Calculated properties

At the r2SCAN on r2SCAN+rVV10 geometries level, a free-standing (111) slab of polar orthorhombic (Pca21) ZrO₂ with 6 cation layers (polar axis c, with 1 × (OH⁻ added on the positive face and H⁺ added on the negative face), doped with 2 Al for Zr and 1 O vacancy per 46 Å² cell, dopants in the middle layers) (remark: not checked against measurements) shows an E_sol (α-Al2O3 and m-ZrO₂ references) of 1.240 eV per Al.

At the r2SCAN on r2SCAN+rVV10 geometries level, a vacuum-separated HfO₂ (001) slab containing 6 cation planes and constructed from the antipolar orthorhombic structure (space group Pbca) (indexed on a 10.0 × 5.2 × 5.0 Å cell, bare, doped with 2 Al for Hf and 1 O vacancy per 52 Å² cell, dopants in the middle layers) (remark: not checked against measurements; the doped film is only metastable) shows an E_sol (α-Al2O3 and m-HfO₂ references) of 1.392 eV per Al and a magnitude of the doping-induced change in the vacuum-level step of 0.42 eV.